Calculated properties

Compound	Symmetry	Case	Method	Remark	Result
Ru(0001), with a quarter layer of O in hcp hollows (2×2)	-	C atom (bonded to H and 2 C, and to Ru of the surface; C-C 1.44 to 1.45 Å, C-surface Ru 2.40 Å) of intact adsorbed CpH, coverage 0.99 per nm²	r²SCAN+rVV10	a bond of the surface opens	length of the C–H bond 1.09 angstrom; perpendicular height above the outermost heavy atom of the adsorbate-free substrate 0.9 angstrom
zinc-blende gallium(III) arsenide	-	Ta incorporated on the Ga sublattice, q = +2	GGA-PBEsol	from a small supercell, whose images affect the defect strongly	nearest-neighbor Ta–As distance (4 As atoms) 2.48 angstrom; radial force constant k_r between Ta and each of its 4 nearest As neighbours 10.0 eV/Å²
theta-Al2O3	C2/m	Si on Al's site next to a vacancy of O, charge -1, at a 3-fold site of O, C1 symmetry	HSE06 at r²SCAN's lattice	-	average distance between the defect Si atom and 2 neighboring O atoms 1.733 angstrom
phosphorus substituted on an Si site at the coincidence interface of tetragonal MoSi2(110) with titanium(0001)	-	Γ = 1/0.71 atoms/nm², 4:9 interface supercell, twisted by 0.1°, Ti lattice strained 2.8% and 2.5%	r²SCAN	this method missed its lab check; an idealized interface, with no sites tried inside the Ti; a lower structure may exist; a lower, rearranged form isn't counted; the conductor would break within itself first	change in ideal work of separation per segregant atom, Rice-Wang thermodynamic model, segregant on the MoSi2 fracture surface (negative if embrittling) 0.46 eV; areal change in work of separation caused by the solute (negative if embrittling), solute on the MoSi2 fracture surface 0.10 J m-2
monoclinic hafnia	-	pair made of Ta incorporated on the Hf sublattice and Sn incorporated on the Hf sublattice, most stable configuration of each charge state	r²SCAN	not checked against measurements	relaxation volume ΔV_rel of the +1 charge state, Fermi energy at the valence band edge -3.0 Å³; relaxation volume ΔV_rel of the +1 charge state, Fermi energy at the conduction band edge -2.1 Å³; linear strain dependence of the formation energy under in-plane biaxial tension on (001), defect charge +1, Fermi level pinned at the valence band edge 125 meV/%; rate of change of formation energy with axial tensile strain, stress applied along [100] only, charge +1, electron chemical potential at the valence band maximum 57 meV/%
Cr(001)/P4mm-BaTiO3(001)/Cr(001) junction in short circuit	-	17 cation planes thick, ending in BaO, bcc Cr strained to fit the film, started as one domain, polarity named as it started	r²SCAN+rVV10	not checked against measurements	avg. out-of-plane polar cation–anion offset (bulk) 0.14 angstrom
bare 4H-SiC(11-20)	-	surface C atom (bonded to 3 Si, and to Zn of the adsorbate; level with the adsorbate-free surface's top heavy atom; one of 2 alike) beside reacted ZnEt2 (split into C2H5Zn (on C and Si) and C2H5 (on Si)), coverage 0.93 per nm²	PBEsol ΔSCF on r²SCAN+rVV10 geometries	its lab check passed, but had no case like this; other products may be lower	binding energy E_b of the carbon 1s level with respect to the vacuum level of the surface without adsorbates (calibrated to one measured line) 288.05 eV; binding energy offset of the carbon 1s photoemission peak from the substrate's own peak -0.05 eV
scandium-doped HfO2 in the polar Pca2_1 phase, Sc on 12.5% of cation sites with compensating V_O on 3.12% of O sites	-	in-plane lattice fixed to the polar phase's (111) plane at +2% biaxial strain, most stable orientation of this phase, one Hf28Sc4O62 special quasirandom structure	r²SCAN	not checked against measurements	pseudocubic short-axis length 5.072 angstrom; intermediate pseudocubic lattice constant 5.109 angstrom; longest pseudocubic axis 5.261 angstrom
Ti substituting for Al at the coincidence interface of Al3Sc(111) with N-terminated wurtzite AlN(000-1)	-	one solute atom per 1.16 nm², matched at 4:13 surface cells, rotated by 13.9°, AlN strained by 3.2% and 3.2%	r²SCAN	not checked against measurements; an idealized interface, with no sites tried inside the AlN; the conductor would break within itself first; the fracture surfaces are metastable	E_seg^FS, substitutional solute from bulk Al3Sc to the Al3Sc fracture surface (negative = bound) -0.50 eV
a free-standing (101) film of 6 cation layers cut from rutile (P42/mnm) TiO2	-	2×1 cell, with 1 × (3 O replaced by 2 N) on each face per 50 Å² cell	LDA on r²SCAN+rVV10 geometries	not checked against measurements	surface energy per unit area (mean of both faces, relative to the crystal and free NH3 and H2O at 0 K) 2.35 J m-2; ΔE_rxn for the bare film reacting with NH3 to release H2O, per 3 O exchanged for 2 N (negative = exothermic) 3.082 eV; vacuum-level difference ΔE_vac between the two sides (absolute value) 0.00 eV
reaction Hf(CH3O)(MeCp)2(CH3)* → Hf(CH3O)(MeCp)2(CH2)* + H* on Hf/N-terminated HfN(100)	-	-	r²SCAN+rVV10//rev-vdW-DF2	the same calculation in rev-vdW-DF2 missed its lab check	reaction barrier measured from the adsorbed reactant 1.10 eV; E_TS − E(gas-phase reactant) -1.75 eV
gas-phase protolysis Pt(MeCp)(CH3)3 + CH3C(O)OH → Pt(CH3C(O)O)(MeCp)(CH3)2 + CH4	-	-	PW6B95-D3(BJ)//ωB97X-D3(BJ)	the same calculation in ωB97M-V missed its lab check on activation energies	enthalpy of the singlet transition state relative to the separated reactants at 298 K 123.4 kJ mol⁻¹
one Se atom on free-standing monolayer h-BN with a four-atom hole (one N and its three neighbours) whose 6 rim atoms each carry one H	-	-	r²SCAN+rVV10	r2SCAN+rVV10 missed the one such barrier measured	energy of the penetration transition state with respect to the isolated atom 0.90 eV; energy at the highest point of the path through the sheet, relative to an adatom on the pristine sheet 1.35 eV
the gas-phase dissociation Hf(OMe)4(SMe2)⁻ (in loosely held pieces) → Hf(OMe)3(SMe2)⁻ (as loosely held pieces) + OCH3	-	-	ωB97M-V//ωB97X-D3(BJ)	not checked against measurements	reaction energy for dissociation at 0 K 4.92 eV
monoclinic gallium(III) oxide	-	pair made of a vacancy on the Ga sublattice and Zr incorporated on the Ga sublattice, Ga sites: CN = 4 to O, d_avg = 1.84 Å, and CN = 4 to O, d_avg = 1.84 Å, M = 2 μB (q = 0), 1 μB (q = -1)	r²SCAN	it has rearranged away from the named sites; one charge is never the lowest (negative U); such values missed their lab check	effective mode energy in charge state 0, one-dimensional 0/-1 configuration coordinate 32 meV; energy released on relaxing charge state -1 from the equilibrium geometry of charge state 0 to its own 0.83 eV; dimensionless Huang–Rhys coupling constant S for the defect relaxing in charge state -1 from its charge 0 geometry 19; effective mode energy in charge state -1, one-dimensional 0/-1 configuration coordinate 34 meV; photoluminescence linewidth at 0 K for recombination of a conduction-band electron with the defect in charge state 0 0.41 eV
Al(N(CH3)2)3 adsorbed on Al/Sc-terminated Al3Sc(111) precovered with 2.0 acac per nm²	-	2.03 nm² cell, acac: acetylacetonate	rev-vdW-DF2	the layer rearranges into a higher form than its reference, and a lower one may exist	work-function difference between the surface with and without the adsorbate -0.17 eV; upper end of the adsorbate's harmonic vibrational spectrum 3032 cm⁻¹
reaction AlH(N(CH3)2)2* → Al(N(CH3)2)2* + H* on Al/Ru-terminated RuAl(110)	-	-	harmonic transition-state theory on rev-vdW-DF2	this method missed its lab check on barriers	log10(k_1/s⁻¹), forward step, T = 200 °C 10.9; log10(k_1/s⁻¹), forward step, T = 300 °C 11.3; log10(k_1/s⁻¹), forward step, T = 400 °C 11.6; common logarithm of the reaction probability per molecule striking the surface from the gas at 300 °C 0.0
Sn–O bond-breaking step in the wet etching of SnO2 (modeled by the Sn(OH)3-OSn(OH)3 cluster) by aqueous HO2⁻ with retention of the etchant's O–O bond	-	microsolvated by 3 extra waters, 1 mol/L etchant, metal binds the entering ligand first	ωB97M-V/SMD//B3LYP-D4	this method missed its lab check; includes the metal's uptake of water; the metal may hold too few waters; forms with a further bridge, which can be much lower, were left out	E_elec(RC) rel. to isolated reactants -215.4 kJ mol⁻¹; ΔE_elec of Int1 (incoming non-aqua ligand coordinated to the metal, bond not yet cleaved) relative to infinitely separated reactants -224.5 kJ mol⁻¹; electronic energy of the hydrogen-transfer transition state (TS2) referenced to the infinitely separated reactants -219.5 kJ mol⁻¹
Cu2O	Pn-3m	Cl on O's site, net spin 0 μB at charge +1 and 1 μB at charge 0	r²SCAN	it has rearranged away from the named sites; one charge is never the lowest (negative U); one charge would lose its carrier to a band; such values missed their lab check	energy released on relaxing charge state +1 from the equilibrium geometry of charge state 0 to its own 0.13 eV
non-crystalline In-Ga oxide of metal composition In:Ga = 1:2	-	O atom (of a hydroxyl; neighbours Ga at 1.93 Å (which has 5 O), In at 2.41 Å (7 O); H at 0.971 Å; 0.97 Å from the defect) at interstitial H (charge +1; as a hydroxyl; nearest metals Ga at 2.3 Å, In at 2.7 Å, Ga at 3.1 Å, In at 3.3 Å and Ga at 3.3 Å), broadening width 1 eV, energies corrected to reproduce the experimental peak in ZnO	r²SCAN with half a core hole	not checked against measurements; a learned potential made the glass	X-ray absorption cross-section σ at O K-edge peak 1 of 3 1.51 Mb; maximum cross-section σ_max of O K-edge absorption peak 2 of 3 1.32 Mb; peak absorption cross section σ_peak at the oxygen K edge (3rd peak out of 3) 0.53 Mb
layer of atomic F on the Mo/Si-terminated tetragonal MoSi2(110) surface	-	θ_F = 5.6 atoms/nm²	RPBE on rescaled rev-vdW-DF2 geometries	the same calculation in rev-vdW-DF2 missed its lab check on pure metals	mean adsorption energy per F atom, F taken from gaseous HF minus ½ H2, negative if exothermic -0.78 eV
amorphous mixed oxide of indium, gallium and zinc in the atomic proportions 2:1:3	-	O atom (bonded to 2 In, 1 Ga and 1 Zn; 3.38 Å from the defect) at an O vacancy holding one H (charge +1; as H on metal; the missing O was bonded to 1 In and 2 Zn; nearest metals Zn at 1.8 Å, In at 2.0 Å, Zn at 2.6 Å, Zn at 3.4 Å and Zn at 3.4 Å)	HSE06 on r²SCAN geometries	such values missed their lab check; a learned potential made the glass; the sign means little, as η is near 1	¹⁷O quadrupolar coupling constant C_Q -2.04 MHz
non-crystalline In-Ga oxide of metal composition In:Ga = 1:1	-	O atom (bonded to 3 In and 1 Ga; to 3 In without the defect; 2.19 Å from the defect) at an O vacancy holding two H (charge 0; as two H on metals; the missing O was bonded to 2 In and 1 Ga; nearest metals Ga at 1.7 Å, In at 2.2 Å, In at 2.2 Å, In at 3.6 Å and Ga at 3.7 Å)	r²SCAN	such values missed their lab check; a learned potential made the glass	¹⁷O quadrupolar coupling constant C_Q 1.84 MHz; EFG tensor asymmetry 0.34
amorphous Si2N2O terminated with 1.7 NH2, 3.4 OH and 3.4 NH groups per nm²	-	etch step (*N)(*O)2Si(NH2) + H2O(g) → (*N)(*O)2Si(OH) + NH3(g) (H2O replacing NH2), site: Si, initial bonds: O 1.63 Å, O 1.64 Å, N 1.71 Å, N 1.72 Å, bond broken: 1.71 Å, cell area: 1.18 nm²	r²SCAN+rVV10	this method missed its lab check on barriers; its edge-sharing tetrahedra may be unusually reactive; one patch of a glass that a learned potential made; one site of one small amorphous model; the surface is metastable, as it has a lower form	forward barrier from the adsorbed state 1.36 eV; TS energy relative to isolated reactants 0.45 eV; reverse activation energy relative to the adsorbed products 1.40 eV